Simulation summary

tetragonal Ta5Cr4Mn (P4/mmm) by r²SCAN -> magnetization M 0.00 μB per atom